{"compound": "In3PAs2", "space_group": "P-3m1", "system": "(10-10)-oriented surface, 3.4 Å slab", "method": "DFT-r2SCAN", "surface energy σ [J m⁻²]": 0.53}
{"compound": "Ca2BN2F", "space_group": "Pnma", "system": "(001)-oriented surface, 14.9 Å slab", "method": "OFR2", "CBM depth below vacuum [eV]": 1.93}
{"compound": "La4B2N5", "space_group": "C2/m", "system": "neutral La-site vacancy (V_La) (10-fold site), 33-atom cell, chemical potentials of the pure elements", "method": "DFT-PBEsol", "E_f [eV]": 5.31}
{"compound": "In2Au2Ca", "space_group": "P-1", "system": "Cd-for-In substitution (Cd_In) (5-fold site), substituted fraction x = 1/12", "method": "DFT-PBEsol", "energy of substitution [eV]": 0.16}
{"compound": "SnAg2MgSe4", "space_group": "I-4", "system": "Cd-for-Ag substitution (Cd_Ag) (site 2 of 2), substituted fraction x = 1/8", "method": "DFT-PBEsol", "energy of substitution [eV]": -0.32}
{"compound": "Ti2V2O7", "space_group": "C2/m", "system": "Fe-for-Ti substitution (Fe_Ti), substituted fraction x = 1/6", "method": "DFT-PBEsol", "DOS near EF (about ±0.4 eV) [states/eV per atom]": 0.469, "spin polarization around the Fermi energy [%]": 69.31, "total magnetic moment per cell [μB]": 12.07, "maximum local spin moment [μB]": 1.877}
{"compound": "Ni4Rh", "space_group": "I4/m", "system": "(101)-oriented surface, 9.0 Å slab", "method": "DFT-r2SCAN", "magnetic moment [Bohr magnetons per atom]": 0.86}
{"compound": "Ca2MnI6", "system": "neutral Mn vacancy in a sheet, 36-atom cell", "method": "DFT-HSE06", "CBM depth below vacuum [eV]": 6.87}
{"compound": "Ti5In4Al", "space_group": "P4/mmm", "method": "DFT-HSE06", "DOS near EF (about ±0.2 eV) [states/eV per atom]": 0.487}
{"compound": "triniobium octabromide", "system": "two-dimensional crystal", "method": "DFT-PBEsol", "electron work function [eV]": 4.36}
{"compound": "ordered Hf0.75Ti0.25WAs2", "space_group": "Cm", "method": "DFT-PBEsol", "cell volume per atom [Å^3/atom]": 17.3}
{"compound": "Ba3CaGe2O8", "space_group": "P-3m1", "system": "Se substituting for O (2-fold site), 1 in 16", "method": "GW (G0W0 from r²SCAN)", "theoretical largest gap near EF [eV]": 5.604, "theoretical E_LUMO − E_HOMO [eV]": 5.604}
{"compound": "chalcopyrite zinc silicon diarsenide", "system": "Te-for-As substitution (Te_As), substituted fraction x = 1/16", "experiment": "undoped ZnSiAs2 (chalcopyrite, I-42d): band gap 1.7 eV (298 K)", "method": "DFT-HSE06", "theoretical largest gap near EF [eV]": 1.439, "theoretical E_LUMO − E_HOMO [eV]": 0.000}
{"compound": "ZnNi4Sc", "space_group": "F-43m", "method": "HSE12", "DOS near EF (about ±0.4 eV) [states/eV per atom]": 0.372}
{"compound": "ordered TiSi0.5Ge1.5", "space_group": "C222", "system": "Ga-for-Si substitution (Ga_Si), substituted fraction x = 1/6", "method": "HSE12", "DOS near EF (about ±0.4 eV) [states/eV per atom]": 0.273}
{"compound": "Mg2RaS3", "space_group": "Immm", "method": "DFT-PBEsol", "shear sound speed (polycrystalline) [km/s]": 2.689, "Debye temperature derived from elastic moduli [K]": 311.8}